Simulation summary

Calculations on the reaction C4H7O2* + H2O → nPrCOOH + OH* at a full inhibitor layer of butanoic acid (bound by nPrCOOH + NH2* → C4H7O2* + NH3; 4.3 per nm²) on amorphous Si3N4 with 4.3×10¹⁴ cm⁻² NH2 and 4.3×10¹⁴ cm⁻² NH (surface cell area 1.16 nm²) with optB88-vdW//r²SCAN+rVV10 (remark: r2SCAN+rVV10 missed its lab check on layers' densities and losses; a higher saddle may lie on the way; a lower path may exist; an unconfirmed saddle; its edge-sharing tetrahedra may be unusually reactive; one patch of a glass that a learned potential made; the slab has a lower form) yield an activation barrier (from the adsorbed state) of 0.90 eV and a transition-state energy (relative to the separated reactants) of 0.27 eV.

With optB88-vdW//r²SCAN+rVV10, we obtain for the reaction [C4H9S]* + CCTBA → [C4H9S]Co2(CO)5(C6H10)* + CO (CCTBA = dicobalt hexacarbonyl tert-butylacetylene) at a full inhibitor layer of butanethiol (bound by BuSH → C4H9S* + ½ H2; 5.6 per nm²) on bare TiN(100) surface (surface cell area 1.78 nm²) (remark: not checked against measurements; from a constrained structure, not a true saddle; its electronic state is in doubt; the reference layer relaxed to a lower form) an activation barrier (from the adsorbed state) of 6.31 eV.

With HSE06-D3(BJ)//r²SCAN+rVV10, we obtain for the reaction Ru(tmm)(CO)3 → Ru(tmm)(CO)2* + CO (Ru(tmm)(CO)3 = tricarbonyl(trimethylenemethane)ruthenium) on NH2-covered SiO2(101) in the α-cristobalite phase with an areal density of 4.9 NH2/nm² (surface cell area 1.63 nm²) (remark: r2SCAN+rVV10 missed its lab check on barriers; a lower path may exist; the slab has a lower form; the surface is metastable, as it has a lower form) an activation barrier (from the adsorbed state) of 1.64 eV and a transition-state energy (relative to the separated reactants) of 1.03 eV.

With r²SCAN+rVV10, we obtain for the reaction MoOCl3* + H2 → MoHCl3(OH)* on hydroxylated m-ZrO2(-111) surface (bridging OH density 4.5 nm⁻²) with the adsorbed O-MoOCl3* formed by O-H* + MoOCl4 → O-MoOCl3* + HCl (surface cell area 1.33 nm²) (remark: not checked against measurements) an activation barrier (from the adsorbed state) of 2.04 eV, a transition-state energy (relative to the separated reactants) of 1.86 eV and a reaction energy (from the separated reactants to the adsorbed products) of 0.67 eV.

Calculations on the reaction Ru(tmm)(CO)3 → Ru(tmm)(CO)2* + CO (Ru(tmm)(CO)3 = tricarbonyl(trimethylenemethane)ruthenium) at a full inhibitor layer of butylphosphonic acid (bound by BuPO3H2 + OH* → PC4H10O3* + H2O; 3.8 per nm²), less one molecule per cell, on model ruthenium native oxide, disordered RuO2 on Ru(0001), OH density 3.8 per nm² (surface cell area 1.57 nm²) with r²SCAN+rVV10 (remark: not checked against measurements; from a constrained structure, not a true saddle; one patch of a glass that a learned potential made; the reference layer relaxed to a lower form) yield an activation barrier (from the adsorbed state) of 3.54 eV.

Calculations on the reaction Ge-H* + Hf(NMe2)4 → Ge-Hf(NMe2)3* + HNMe2 (Hf(NMe2)4 = tetrakis(dimethylamido)hafnium) on Si0.5Ge0.5(100) with OH on the Si end and H on the Ge end of each dimer, placed on alternate sides of the row (surface cell area 1.22 nm²) with optB88-vdW//r²SCAN+rVV10 (remark: r2SCAN+rVV10 missed its lab check on barriers; one random arrangement of the alloy) yield an activation barrier (from the adsorbed state) of 0.49 eV and a transition-state energy (relative to the separated reactants) of -0.69 eV.

Calculations on the reaction CoCp(CO)2 → C7H4CoO2* + H* (by C-H scission; CoCp(CO)2 = dicarbonyl(cyclopentadienyl)cobalt) on bare copper(111) (surface cell area 0.88 nm²) with RPBE//r²SCAN+rVV10 (remark: r2SCAN+rVV10 missed its lab check on barriers; a structure isn't fully relaxed) yield an activation barrier (from the adsorbed state) of 1.55 eV.

With RPBE//r²SCAN+rVV10, we obtain for the reaction C3H9Si* → CH3* + C2H6Si* at a full inhibitor layer of (dimethylamino)trimethylsilane (bound by SiMe3(NMe2) → SiC3H9* + C2H6N*; 1.1 per nm²) on Ru(0001) with a (2×2) overlayer of 0.25 ML O in hcp hollow sites (surface cell area 1.76 nm²) (remark: r2SCAN+rVV10 missed its lab check on layers' densities and losses) an activation barrier of 1.38 eV.

Calculations on the reaction O-H* + Ru(PhEt)(Et-chd) → O-Ru(PhEt)(Et-chd·H)* (Ru(PhEt)(Et-chd) = (1-ethyl-1,4-cyclohexadiene)(ethylbenzene)ruthenium) on wurtzite-type CoO(0001) surface with a bridging OH coverage of 5.7 nm⁻² (model of the native oxide of Co) (surface cell area 1.40 nm²) with optB88-vdW//r²SCAN+rVV10 (remark: r2SCAN+rVV10 missed its lab check on barriers; a lower path may exist; crowded by its periodic images; this method nearly closes the oxide's gap) yield an activation barrier (from the adsorbed state) of 1.17 eV and a transition-state energy (relative to the separated reactants) of 0.01 eV.

Calculations on the reaction MoF6 → MoF5* + F* at a full inhibitor layer of aniline (bound by aniline → C6H6N* + ½ H2; 2.6 per nm²) on bare molybdenum(110) (surface cell area 1.54 nm²) with optB88-vdW//r²SCAN+rVV10 (remark: not checked against measurements; the adsorbed precursor is ionized, so this holds only at about one per cell; the inhibitors move aside, over an unknown barrier) yield an activation barrier (from the adsorbed state) of 1.42 eV.

With rev-vdW-DF2//r²SCAN+rVV10, we obtain for the reaction Ru(acac)3 → Ru(acac)2* + acac* (Ru(acac)3 = tris(acetylacetonato)ruthenium) on bare tungsten(110) (surface cell area 1.48 nm²) (remark: r2SCAN+rVV10 missed its lab check on barriers; a higher saddle may lie on the way; a lower path may exist; a structure isn't fully relaxed; crowded by its periodic images; the adsorbed molecule has a nearly broken bond) an activation barrier (from the adsorbed state) of 1.42 eV.

With HSE06-D3(BJ)//r²SCAN+rVV10, we obtain for the reaction Ge-H* + MoOCl4 → Ge-MoOCl3* + HCl on Ge(100)-(2×1):H with one H per dimer atom (surface cell area 1.28 nm²) (remark: r2SCAN+rVV10 missed its lab check on barriers; an electron probably moves on adsorption; its electronic state is in doubt; the path was followed in a higher electronic state) an activation barrier (from the adsorbed state) of 0.92 eV.

With rev-vdW-DF2//r²SCAN+rVV10, we obtain for the reaction OctPO3H2 → C8H18O3P* + H* (by O-H scission; OctPO3H2 = octylphosphonic acid) on non-crystalline HfO2 with 6.7 surface OH groups per square nanometer (surface cell area 2.39 nm²) (remark: r2SCAN+rVV10 missed its lab check on barriers; a lower path may exist; one patch of a glass that a learned potential made) an activation barrier (from the adsorbed state) of 0.04 eV and a transition-state energy (relative to the separated reactants) of -2.01 eV.

Calculations on the reaction C6H9* + H2 → hexyne + H* at a full inhibitor layer of 3-hexyne (bound by hexyne → C6H9* + H*; 2.6 per nm²) on bare C54-TiSi2(001) (1.57 nm² cell) with rev-vdW-DF2//r²SCAN+rVV10 (remark: r2SCAN+rVV10 missed its lab check on layers' densities and losses; the slab has a lower form) yield an activation barrier (from the adsorbed state) of 0.60 eV, a transition-state energy (relative to the separated reactants) of 0.50 eV and a largest barrier from a minimum on the path itself of 0.69 eV.

Calculations on the reaction Mo(NtBu)2(NMe2)* + H2 → MoH(NtBu)(NHtBu)(NMe2)* on amorphous MoO3 with 4.1 OH per nm² (a model of molybdenum's native oxide), carrying the product of O-H* + Mo(NtBu)2(NMe2)2 → O-Mo(NtBu)2(NMe2)* + HNMe2 (surface cell area 1.46 nm²) with rev-vdW-DF2//r²SCAN+rVV10 (remark: not checked against measurements; from a constrained structure, not a true saddle; one patch of a glass that a learned potential made) yield an activation barrier (from the adsorbed state) of 1.27 eV and a transition-state energy (relative to the separated reactants) of 1.17 eV.

With optB88-vdW//r²SCAN+rVV10, we obtain for the reaction hexyne → C6H9* + H* (by C-H scission, on the surface's metal atoms; hexyne = 3-hexyne) on bare cubic TaN(100), distorted (surface cell area 1.54 nm²) (remark: r2SCAN+rVV10 missed its lab check on barriers; a structure isn't fully relaxed; its electronic state is in doubt; the ideal slab's distortion is peculiar to this cell) an activation barrier (from the adsorbed state) of 1.21 eV and a transition-state energy (relative to the separated reactants) of -1.03 eV.

Calculations on the reaction C4H10O3P* + H* → BuPO3H2 at a full inhibitor layer of butylphosphonic acid (bound by BuPO3H2 + OH* → PC4H10O3* + H2O; 1.4 per nm²) on amorphous WO3 with 4.1 × 10¹⁴ OH/cm² (model of W native oxide) (surface cell area 1.46 nm²) with rev-vdW-DF2//r²SCAN+rVV10 (remark: r2SCAN+rVV10 missed its lab check on layers' densities and losses; one patch of a glass that a learned potential made; the reference surface relaxed to a lower form) yield an activation barrier of 0.15 eV, a reaction energy (to the adsorbed products) of 0.14 eV, a reaction energy (to the separated products) of 2.37 eV and a desorption energy of the gaseous product of 2.24 eV.

With HSE06-D3(BJ)//r²SCAN+rVV10, we obtain for the reaction Si-H* + Hf(NEtMe)4 → Si-Hf(NEtMe)3* + HNEtMe (Hf(NEtMe)4 = tetrakis(ethylmethylamido)hafnium) on H/Si(110) (1 H on each first-layer Si) (surface cell area 1.25 nm²) (remark: r2SCAN+rVV10 missed its lab check on barriers; a higher saddle may lie on the way; crowded by its periodic images) an activation barrier (from the adsorbed state) of 0.70 eV.

Calculations on the reaction O-H* + Mo(C6H6)2 → O-Mo(C6H6)(C6H6·H)* on non-crystalline TiO2 with 4.1 surface OH groups per square nanometer (surface cell area 1.46 nm²) with optB88-vdW//r²SCAN+rVV10 (remark: r2SCAN+rVV10 missed its lab check on barriers; a lower path may exist; an electron probably moves on adsorption; one patch of a glass that a learned potential made; the adsorbed molecule is an ion; the path was followed in a higher electronic state) yield an activation barrier (from the adsorbed state) of 1.56 eV.

Calculations on the reaction C11H19O2* + H2 → Hthd + H* at a full inhibitor layer of 2,2,6,6-tetramethyl-3,5-heptanedione (enol) (bound by Hthd + OH* → C11H19O2* + H2O; 1.8 per nm²) on non-crystalline Al2O3 with 7.2 surface OH groups per square nanometer (surface cell area 1.11 nm²) with optB88-vdW//r²SCAN+rVV10 (remark: r2SCAN+rVV10 missed its lab check on layers' densities and losses; a higher saddle may lie on the way; crowded by its periodic images; one patch of a glass that a learned potential made; the slab has a lower form) yield an activation barrier (from the adsorbed state) of 2.01 eV and a transition-state energy (relative to the separated reactants) of 1.86 eV.

With r²SCAN+rVV10, we obtain for the reaction [C6H6N]* + MoCl5 → Cl* + [C6H6N]MoCl4 at a full inhibitor layer of aniline (bound by aniline → C6H6N* + H*; 3.6 per nm²) on bare Si-Co-Si-terminated CoSi2(111) surface (surface cell area 1.10 nm²) (remark: not checked against measurements; an unconfirmed saddle; the adsorbed precursor is ionized, so this holds only at about one per cell) an activation barrier (from the adsorbed state) of 1.61 eV.